## interstitial Cl atom in the vicinity of the a-HfO₂/a-In₃GaZn₂O₈ interface, in a-In₃GaZn₂O₈, 0.3 Å from interface 2, nearest neighbours 1 O + 1 Zn (q = +1) and 2 Hf + 1 Zn (q = -1)
HISS results
remark: one site in one model; a metastable level in HSE06; includes a wider rearrangement of the stack; the defect moves or rebonds away from this site; not converged with the cell's size; the same calculation in HSE06 missed its lab check
(0/-1) charge transition level above the a-In₃GaZn₂O₈ VBM: 1.28 eV

## interstitial O atom in the vicinity of the a-Al₂O₃/a-In₃GaZn₂O₈ interface, depth 6.2 Å in a-In₃GaZn₂O₈ from interface 2, q = +2: 1 In and 2 O neighbours, q = -2: 2 In and 1 Zn neighbours
r²SCAN results
remark: one site in one model; a metastable level in HSE06; the glass itself may hold the carrier; the defect moves or rebonds away from this site; not converged with the cell's size; its depth differs with its charge; the same calculation in HSE06 missed its lab check
(-1/-2) charge transition level above the a-In₃GaZn₂O₈ VBM: 0.66 eV